| Formula | Symmetry | System | Theory | Formation energy [eV/atom] |
|---|---|---|---|---|
| orthorhombic PdOs5Re4 | Amm2 | spin-restricted | DFT (r2SCAN) | -0.05 |
| tetragonal HfSr2GeO6 | I4/m | - | r²SCANh | -3.09 |